Simulation summary

We ran LDA on Hf5Se (space group C2/m) (on the lattice of Hf5Te) and found that its electronic density of states near the Fermi level (within about 0.2 eV) is 1.085 states/eV per atom.